DFT results

With B2GP-PLYP-D3(BJ)//ωB97X-D3(BJ), we obtain for the gas-phase dissociative ionization e⁻ + TiCl3(dmp) → TiCl3⁺ + dmp + 2 e⁻ (dmp: 3-dimethylaminopropyl) (remark: not checked against measurements) a thermodynamic threshold energy at 0 K of 11.76 eV.
Calculations on a surface O atom (bonded to Ta, and to Ta of the adsorbate; 1.3 Å below the adsorbate-free surface's top heavy atom) beside the adsorbed product of the step O-H* + Ta(NtBu)(NEt2)3 → O-Ta(NtBu)(NEt2)2* + HNEt2 on amorphous Ta2O5 with 4.7 OH per nm² (coverage 0.79 per nm²) with r²SCAN ΔSCF on r²SCAN+rVV10 geometries (remark: its lab check passed, but had no case like this; one small patch, and a learned potential made the glass; the surface is metastable, as it has a lower form; the product may have lower forms) yield a BE(O 1s) relative to E_vac of the surface prior to adsorption (single-line experimental calibration) of 534.27 eV, an O 1s chemical shift referenced to the substrate's own O 1s line of -0.96 eV, an initial-state component of the O 1s binding energy shift with respect to the substrate line of -0.87 eV and a final-state relaxation term in BE(O 1s) − BE(substrate O 1s) of -0.09 eV.
With PBEsol on r²SCAN+rVV10 geometries, we obtain for a free-standing 8-cation-layer (11-20) slab of hexagonal P-3m1 La2O3 (indexed on a 3.9 × 3.9 × 6.1 Å cell, with 2 H2O taken up on each face per 41 Å² cell) (remark: the same calculation in r2SCAN+rVV10 missed its lab check) a surface energy γ (mean of both faces, relative to the crystal and free H2O at 0 K) of -0.04 J m-2 and an integral adsorption energy per H2O, starting from the uncovered film (negative for exothermic uptake) of -1.440 eV.
With r2SCAN, we obtain for an O atom occupying a P lattice site (O_P) in GaP (charge -1, Cs symmetry, local vibrational mode: the only one) a ν_harm of 539 cm⁻¹, a harmonic vibrational frequency (64-site supercell, single k-point) of 546 cm⁻¹ and an ω_harm (¹⁶O→¹⁸O at defect O) of 511 cm⁻¹.